{"formula": "PdKO6Br", "sg": "P312", "xc": "DFT (LDA)", "heat of formation [eV/atom]": -0.65}
{"formula": "Rb2GeF2Cl4", "sg": "C2/m", "xc": "BEEF-vdW", "heat of formation [eV/atom]": -1.96}
{"formula": "In4Se5S", "sg": "Cm", "xc": "HSE06+D3(BJ)", "heat of formation [eV/atom]": -0.65}
{"formula": "SbSO", "sg": "I4/mmm", "xc": "DFT (LDA)", "remark": "doubtful: it includes the strain energy of another functional's geometry", "heat of formation [eV/atom]": -0.93}